Computed values

At the DFT (r2SCAN) level, diffusion of interstitial copper in β-gallium oxide (charge state +2, unpaired electrons: 1) (remark: this method missed its lab check) shows an E<sub>mig</sub> for diffusion along [0 1 0] of 0.19 eV.
At the hybrid DFT (HSE06) level, Cl migration by the interstitial mechanism in InGaAs2 (ordered zinc-blende, charge -1) (remark: The lowest form's or the saddle's largest moves, in the smaller cell and then in HSE06, add up to over 0.8 Å, so HSE06's value is less sure; not checked against measurements) shows an E<sub>m</sub> in the (0 0 1) plane of 0.54 eV.
According to DFT (r2SCAN), Au migration by the interstitial mechanism in Si (diamond-cubic, charge +1) has a 3D migration barrier of 0.16 eV.
At the hybrid DFT (HSE06) level, C migration by the vacancy mechanism in HfO2 [Pca21] (polar orthorhombic, on O's site, paired with a vacancy of O, charge 0) shows a migration barrier height along [0 0 1] of 1.56 eV and a highest transition-state energy among solute hops of 1.54 eV.
At the hybrid DFT (HSE06) level, diffusion of interstitial silver in ordered zinc-blende SiGe (charge state +1) shows a 3D migration barrier of 0.45 eV.
According to DFT (r2SCAN), diffusion of interstitial molybdenum in zinc-blende aluminum arsenide (charge state 0) (remark: At the highest saddle the closed shell isn't the lowest electronic state; If the spin changes on the way, to 4 unpaired electrons, the barrier in r2SCAN could be as low as 2.25 eV; If the spin changes on the way, to 4 unpaired electrons, the barrier in HSE06 could be as low as 2.22 eV; If the spin changes on the way, to 2 unpaired electrons, the barrier in r2SCAN in the smaller cell could be as low as 2.72 eV) has a 3D migration barrier of 3.23 eV.
At the hybrid DFT (HSE06) level, Mo migration by the interstitial mechanism in InP [F-43m] (zinc-blende, charge +1, unpaired electrons: 5) (remark: The test that the top is a first-order saddle didn't settle) shows a 3D migration barrier of 1.02 eV.
At the CCSD(T) embedded in RPA+ level, migration of the Ga<sub>Zn</sub>–V<sub>Zn</sub> pair in zinc-blende ZnTe (charge state -1) (remark: this method missed its lab check) shows a 3D migration barrier of 1.67 eV.
According to DFT (r2SCAN), diffusion of interstitial hydrogen in rutile tin dioxide (charge state +1) (remark: this method missed its lab check) has an E<sub>mig</sub> for diffusion along [0 0 1] of 0.76 eV.
At the RPA+ on r2SCAN's orbitals level, diffusion of interstitial nitrogen in zinc-blende gallium phosphide (charge state -1) shows a 3D migration barrier of 1.95 eV.
According to hybrid DFT (HSE06), diffusion of interstitial molybdenum in hexagonal lanthanum oxide [P-3m1, #164] (charge state +2) (remark: The lowest form's or the saddle's largest moves, in the smaller cell and then in HSE06, add up to over 0.8 Å, so HSE06's value is less sure; If the spin changes on the way, to 2 unpaired electrons, the barrier in r2SCAN could be as low as 2.43 eV; If the spin changes on the way, to 2 unpaired electrons, the barrier in HSE06 could be as low as 2.43 eV) has an E<sub>m</sub> in the (0 0 1) plane of 2.81 eV.
According to r2SCAN on a learned potential's paths, migration of the oxygen vacancy in kusachiite (copper bismuth oxide) (ion charge: -2, path: the easiest) has an activation energy for migration of 0.68 eV.